Computed values

VFe5Al4 in P4/mmm was studied in LDA, where its formation energy equals -0.46 eV/atom.
Hg2Cd4S2Te3Se in No. 8 was studied in PET-OMat-S+D3(BJ) (machine-learned potential), where its formation energy equals -0.35 eV/atom.
Within LDA, Au3AgIn3Sb2 in No. 119 (remark: doubtful: it includes the strain energy of another functional's geometry) is found to have a formation energy of -0.02 eV/atom.
TiFe2Si3 in No. 65 was studied in LDA, where its formation energy equals -0.44 eV/atom.
Within mBEEF, MgLaPd4In2 in No. 166 (remark: doubtful: it includes the strain energy of another functional's geometry) is found to have a formation energy of -0.79 eV/atom.
Within WC, Sn3PtS7Te in No. 160 (remark: doubtful: it includes the strain energy of another functional's geometry) is found to have a formation energy of -0.38 eV/atom.
Within r2SCAN, Y3Au2Al7 in R-3m is found to have a formation energy of -0.66 eV/atom.
AlBSb2 in No. 160 was studied in SCAN (remark: doubtful: it includes the strain energy of another functional's geometry), where its formation energy equals 0.29 eV/atom.